Simulation summary

At the r²SCAN level, amorphous 52.7La2O3-27.5HfO2-19.8SiO2 (mol%) (remark: a learned potential made the glass) shows a static dielectric constant of 21.380. According to r²SCAN, amorphous Sb20Ge19S45Te16 (remark: a learned potential made the glass) has a static dielectric constant of 14.890. According to r²SCAN, amorphous 49.3Ga2O3-28.4SnO2-22.4SiO2 (mol%) (remark: a learned potential made the glass) has a static dielectric constant of 10.631. According to r²SCAN, amorphous 57.5HfO2-19.8Y2O3-22.8SiO2 (mol%) (remark: a learned potential made the glass) has a static dielectric constant of 15.691. According to r²SCAN, amorphous 52.7Ta2O5-47.3SiO2 (mol%) (remark: a learned potential made the glass) has a static dielectric constant of 13.049. At the r²SCAN level, a-Si0.7La0.21B0.09O0.906N0.629 (remark: a learned potential made the glass) shows a static dielectric constant of 10.481. At the r²SCAN level, a-B0.58Si0.42O1.537N0.116 (remark: a learned potential made the glass) shows a static dielectric constant of 3.791. According to r²SCAN, amorphous Si53B33Zr14 oxynitride with 37% N (remark: a learned potential made the glass) has a static dielectric constant of 6.731.